Na(110) [Im-3m] on Pr(0001) [P63/mmc] | r²SCAN+rVV10 | work of separation per unit area 0.936 J/m2 | closest atomic contact across the interface 3.52 Å | work function of Na minus that of Pr -0.407 eV
Pd(001) in contact with GeO2(0001) (quartz structure) | r²SCAN+rVV10 | interface spacing 2.66 Å